Compound & Space group & Theory & Result \\
\hline
ordered Ba$_{0.5}$Sr$_{0.5}$PtSn$_2$ & #38 & r2SCAN & DOS(E$_F$) (with SOC) 0.36 per eV per atom \\
RbTlMo$_2$O$_8$ & #164 & r2SCAN & electron effective mass for density of states calculations 17 m_e; CB effective density of states at 300 K 1.7e+21 per cm³; energy separation to the next conduction band 1.14 eV; effective mass (holes) 4.6 m_e; hole DOS effective mass 14 m_e; effective density of states in the valence band at 300 K 1.3e+21 per cm³ \\
C16H28Cu4I4N4O2S2 & P-1 & r²SCAN+rVV10 & principal EFG component V$_{zz}$ at the O site -14.4 ×10²¹ V/m²; asymmetry parameter η of the O EFG tensor 0.29; unsigned quadrupole coupling constant (QCC) of O 8.93 MHz; highest O NQR frequency 2.64 MHz; principal EFG component V$_{zz}$ at the S site -18.4 ×10²¹ V/m²; asymmetry parameter η of the S EFG tensor 0.68 \\
TaAu2 & I4/mmm & r2SCAN & elastic stiffness C11 261 GPa; elastic stiffness C12 131 GPa; elastic stiffness C13 156 GPa; elastic stiffness C33 232 GPa; elastic stiffness C44 70.9 GPa; elastic stiffness C66 39.2 GPa \\
TaNi6In & P4/mmm & r2SCAN & interband part of Im ε(ω) at a photon energy of 3 eV 16; interband part of Im ε(ω) at a photon energy of 5 eV 8.6 \\
Sn3GeO8 & Immm & r2SCAN & CBM effective mass 0.23 m_e \\
Gd$_3$CCl$_3$ & #214 & r2SCAN & mean Gd spin magnetic moment including the spin polarization it induces 7.24 Bohr magnetons \\
Ca2LaMgN & P4/mmm & r²SCAN+rVV10 & ρλ along the worst axis 41.1 ×10⁻¹⁶ Ω m² \\
RbPdPS$_4$ & #140 & r²SCAN+rVV10 & CBM effective mass 0.73 m_e \\
Co$_3$Zn$_2$Ge$_2$ & #166 & r2SCAN & heat of formation -0.02 eV atom⁻¹ \\
Cu$_4$AuAl & #12 & r2SCAN & heat of formation -0.14 eV atom⁻¹ \\
C$_2$H$_8$Br$_2$Si$_2$ & #61 & HSE06 & theoretical min. direct gap 6.00 eV; theoretical E$_{gap}$ with SO coupling 5.95 eV \\